Computed values

ωB97M-V//r2SCAN+rVV10 predicts that the reaction O-H* + MoF6 → O-MoF5* + HF (with that O pulled off the surface) on hydroxylated monoclinic HfO2(-111), with 2.3 terminal OH and 2.3 bridging OH per nm² (1.31 nm² cell) (remark: not checked against measurements; the gaseous product is hardly bound there) has an adsorbed-product state energy with respect to the isolated reactants of -2.40 eV.